DFT results

| Crystal | Symmetry | Case | Theory | Workfunction [eV] |
|---|---|---|---|---|
| La4PtTe2S | P2/m | (001) surface, ending in half a plane of Te over La | r2SCAN+rVV10 | 4.5 |